Computed values

| Formula | System | Theory | Remark | Result |
|---|---|---|---|---|
| amorphous InGaZnO4 (cooled at 3 K/ps) | Ga atom (bonded to 5 O; 2.37 Å from the defect) at an O vacancy holding two H (charge +2; as one H on metal and a hydroxyl; the missing O was bonded to 3 In and 1 Zn; nearest metals In at 2.1 Å, In at 2.1 Å, In at 2.6 Å, Zn at 2.7 Å and Ga at 3.2 Å) | LAK on r2SCAN geometries | such values missed their lab check; a learned potential made the glass | quadrupole coupling C_Q of ⁷¹Ga -9.6 MHz |
| amorphous In-Ga oxide (In:Ga = 3:1) | Ga atom (bonded to 4 O; 3.91 Å from the defect) at an O vacancy (charge 0; the missing O was bonded to 4 In; nearest metals In at 1.8 Å, In at 2.2 Å, In at 2.3 Å, In at 2.4 Å and Ga at 3.6 Å) | DFT (r2SCAN) | such values missed their lab check; a learned potential made the glass | quadrupole coupling C_Q of ⁷¹Ga 18.4 MHz; field-gradient asymmetry η 0.30 |
| amorphous In-Ga-O with In:Ga = 1:5 | Ga atom (bonded to 4 O; 3.35 Å from the defect) at interstitial H (charge -1; as H on metal; nearest metals Ga at 1.5 Å, Ga at 2.8 Å, Ga at 3.1 Å, Ga at 3.3 Å and In at 3.4 Å) | HSE06 on r2SCAN geometries | such values missed their lab check; a learned potential made the glass; usually not the lowest form at this charge | quadrupole coupling C_Q of ⁷¹Ga -19.1 MHz |
| amorphous In-Ga-Zn oxide (In:Ga:Zn = 1:3:2) | Ga atom (bonded to 4 O at 1.81 to 1.94 Å), defect-free, quenched sample 3 | r2SCAN with semicore states | such values missed their lab check; a learned potential made the glass | quadrupole coupling C_Q of ⁷¹Ga -19.6 MHz |
| Ga<sub>2</sub>O<sub>3</sub> in the amorphous phase | Ga atom (bonded to 5 O; 2.61 Å from the defect) at interstitial H (charge +1; as a hydroxyl; nearest metals Ga at 2.4 Å, Ga at 2.5 Å, Ga at 2.6 Å, Ga at 2.7 Å and Ga at 3.2 Å) | HSE06 on r2SCAN geometries | such values missed their lab check; a learned potential made the glass | quadrupole coupling C_Q of ⁷¹Ga 15.1 MHz |
| non-crystalline In–Ga–Zn oxide with [In]:[Ga]:[Zn] = 1:2:1 | Ga atom (bonded to 4 O at 1.85 to 1.87 Å), quenched, defect-free, sample ID 4 | r2SCAN with semicore states | such values missed their lab check; a learned potential made the glass | quadrupole coupling C_Q of ⁷¹Ga 9.4 MHz |
| non-crystalline In–Ga–Zn oxide with [In]:[Ga]:[Zn] = 4:2:3 | Ga atom (bonded to 4 O; 3.37 Å from the defect) at interstitial H (charge +1; as a hydroxyl; nearest metals Zn at 2.5 Å, In at 2.6 Å, Ga at 2.6 Å, In at 3.3 Å and Ga at 3.4 Å) | LAK on r2SCAN geometries | such values missed their lab check; a learned potential made the glass; includes a lasting rearrangement of the glass | quadrupole coupling C_Q of ⁷¹Ga -21.6 MHz |
| amorphous In-Ga-Zn oxide (In:Ga:Zn = 2:1:1) | Ga atom (bonded to 4 O; 3.52 Å from the defect) at interstitial H (charge +1; as a hydroxyl; nearest metals Ga at 2.3 Å, In at 2.4 Å, Ga at 2.5 Å, Ga at 2.8 Å and In at 3.0 Å) | LAK on r2SCAN geometries | such values missed their lab check; a learned potential made the glass | quadrupole coupling C_Q of ⁷¹Ga -20.3 MHz |
| amorphous In-Ga-Zn oxide (In:Ga:Zn = 1:4:1) | Ga atom (bonded to 5 O at 1.87 to 2.02 Å), defect-free, quenched sample 1 | r2SCAN with semicore states | such values missed their lab check; a learned potential made the glass | quadrupole coupling C_Q of ⁷¹Ga 16.0 MHz |
| non-crystalline In–Ga–Zn oxide with [In]:[Ga]:[Zn] = 2:3:1 | Ga atom (bonded to 4 O at 1.79 to 1.98 Å), quenched, defect-free, sample ID 1 | r2SCAN with semicore states | such values missed their lab check; a learned potential made the glass | quadrupole coupling C_Q of ⁷¹Ga -34.2 MHz |
| non-crystalline In–Ga–Zn oxide with [In]:[Ga]:[Zn] = 2:2:1 | Ga atom (bonded to 4 O; 2.87 Å from the defect) at interstitial H (charge +1; as a hydroxyl; nearest metals Ga at 2.4 Å, In at 2.5 Å, Zn at 2.8 Å, Ga at 2.9 Å and In at 3.4 Å) | DFT (r2SCAN) | such values missed their lab check; a learned potential made the glass | quadrupole coupling C_Q of ⁷¹Ga 21.4 MHz; field-gradient asymmetry η 0.23 |
| amorphous In-Ga-O with In:Ga = 1:1 | Ga atom (bonded to 4 O; 2.31 Å from the defect) at interstitial H (charge -1; as a hydroxyl; nearest metals Ga at 2.3 Å, In at 2.5 Å, In at 2.8 Å, In at 3.1 Å and In at 3.4 Å) | LAK on r2SCAN geometries | such values missed their lab check; a learned potential made the glass; metals trap two of the electrons, and in HSE06 such forms are almost never as stable as charge +1; includes a lasting rearrangement of the glass | quadrupole coupling C_Q of ⁷¹Ga 13.4 MHz |
| non-crystalline In–Ga–Zn oxide with [In]:[Ga]:[Zn] = 1:3:6 | Ga atom (neighbours O at 1.84, 1.88 and 1.93 Å; H at 1.56 Å; nearest metal Zn at 3.02 Å; 1.56 Å from the defect) at an O vacancy holding one H (charge -1; as H on metal; the missing O was bonded to 2 Ga and 2 Zn; nearest metals Ga at 1.8 Å, Ga at 2.2 Å, Zn at 2.4 Å, Zn at 2.6 Å and Zn at 2.9 Å) | LAK on r2SCAN geometries | such values missed their lab check; a learned potential made the glass; metals trap two of the electrons, and in HSE06 such forms are almost never as stable as charge +1; the sign means little, as η is near 1 | quadrupole coupling C_Q of ⁷¹Ga -18.0 MHz; field-gradient asymmetry η 0.94 |
| amorphous Ga-Zn-O with Ga:Zn = 1:1 | Ga atom (with a share of the trapped electrons; neighbours O at 1.87, 1.90 and 1.94 Å; nearest metal Ga at 2.38 Å; 2.24 Å from the defect) at interstitial H (charge -1; as a hydroxyl; nearest metals Ga at 2.2 Å, Ga at 2.4 Å, Zn at 2.4 Å, Zn at 2.6 Å and Zn at 2.7 Å) | LAK on r2SCAN geometries | such values missed their lab check; a learned potential made the glass; metals trap two of the electrons, and in HSE06 such forms are almost never as stable as charge +1; includes a lasting rearrangement of the glass | quadrupole coupling C_Q of ⁷¹Ga -20.7 MHz; field-gradient asymmetry η 0.43 |
| amorphous Ga-Zn oxide (Ga:Zn = 2:1) | Ga atom (bonded to 4 O; 3.02 Å from the defect) at an O vacancy (charge 0; the missing O was bonded to 1 Ga and 2 Zn; nearest metals Zn at 1.3 Å, Ga at 1.8 Å, Zn at 2.8 Å, Ga at 3.0 Å and Zn at 3.1 Å) | LAK on r2SCAN geometries | such values missed their lab check; a learned potential made the glass; includes a lasting rearrangement of the glass | quadrupole coupling C_Q of ⁷¹Ga 20.2 MHz |
| amorphous In-Ga-Zn oxide (In:Ga:Zn = 3:1:2) | Ga atom (bonded to 4 O; 2.88 Å from the defect) at an O vacancy holding two H (charge 0; as two H on metals; the missing O was bonded to 2 In and 1 Ga; nearest metals Ga at 1.8 Å, In at 2.1 Å, In at 2.4 Å, Ga at 3.4 Å and Zn at 3.5 Å) | DFT (r2SCAN) | such values missed their lab check; a learned potential made the glass | quadrupole coupling C_Q of ⁷¹Ga 12.8 MHz; field-gradient asymmetry η 0.25 |
| amorphous Ga-Zn-O with Ga:Zn = 1:2 | Ga atom (bonded to 4 O; 3.36 Å from the defect) at an O vacancy holding two H (charge +2; as one H on metal and a hydroxyl; the missing O was bonded to 1 Ga and 3 Zn; nearest metals Ga at 1.9 Å, Zn at 1.9 Å, Zn at 2.1 Å, Zn at 2.8 Å and Zn at 3.3 Å) | LAK on r2SCAN geometries | such values missed their lab check; a learned potential made the glass | quadrupole coupling C_Q of ⁷¹Ga -7.9 MHz |
| amorphous In-Ga-Zn oxide (In:Ga:Zn = 3:1:1) | Ga atom (bonded to 4 O; to 5 O without the defect; 2.42 Å from the defect) at an O vacancy (charge 0; the missing O was bonded to 1 In and 2 Ga; nearest metals Ga at 1.6 Å, In at 1.7 Å, Ga at 2.4 Å, Zn at 2.6 Å and In at 3.4 Å) | DFT (r2SCAN) | such values missed their lab check; a learned potential made the glass | quadrupole coupling C_Q of ⁷¹Ga -11.7 MHz; field-gradient asymmetry η 0.42 |